Computed values

| Compound | Space group | System | Functional | Remark | Surface energy σ [J/m2] |
|---|---|---|---|---|---|
| rocksalt aluminum nitride | - | (001) facet, 14.2 Å thick layer | r²SCAN | - | 1.55 |
| NiAg | Pm-3m | (110) surface, 17.0 Å film | PBEsol | - | 1.46 |
| Al2BAs3 | No. 156 | (11-20) facet, 5.8 Å thick layer | PBE | - | 0.48 |
| Cs4RhCuC4 | P-3m1 | (11-20) surface, 5.6 Å film | LDA | doubtful: it includes the strain energy of another functional's geometry | 0.27 |
| MoCrSi2 | P21 | (001) surface, 14.1 Å film | LDA | doubtful: it includes the strain energy of another functional's geometry | 2.66 |
| Cu3Au-type MnNi3 | - | (111) facet, 6.1 Å thick layer | LDA | doubtful: it includes the strain energy of another functional's geometry | 3.06 |
| TiTaGe2Si2 | No. 22 | (110) facet, 8.5 Å thick layer | r²SCAN | doubtful: it includes the strain energy of another functional's geometry | 2.19 |
| ordered ZnSe0.5Te0.5 | No. 156 | (11-20) facet, 6.3 Å thick layer | PBE | - | 0.21 |
| SnSi2CGe2 | P3m1 | (11-20) surface, 5.6 Å film | LDA | - | 1.25 |
| In4GaTe5 | C2/m | (100) surface, 18.6 Å film | MACE-MPA-0 (machine-learned potential) | - | 0.24 |
| ordered In0.5Ga0.5Sb | No. 156 | (11-20) facet, 4.5 Å thick layer | PBEsol | - | 0.38 |
| TiCrN2 | No. 123 | (110) facet, 4.2 Å thick layer | MACE-MPA-0 (machine-learned potential) | - | 1.17 |